{"formula": "AgLiMnAsTe4", "sg": "I-4", "xc": "optB86b-vdW", "remark": "doubtful: it includes the strain energy of another functional's geometry", "E_mix (ref. AgLi2AsTe4 and AgMn2AsTe4, both I-42m) [meV atom⁻¹]": -43.74}